With HSE06 hybrid DFT, we obtain for a sheet of Tl5InI6 (remark: doubtful: it includes the strain energy of another functional's geometry) an energy of mixing from InI and TlI as such sheets of 0.599 meV/atom.
Calculations on SnCuPF in P4/mmm with PET-MAD-S 1.6 (machine-learned potential) yield a formation energy of -0.7 eV per atom.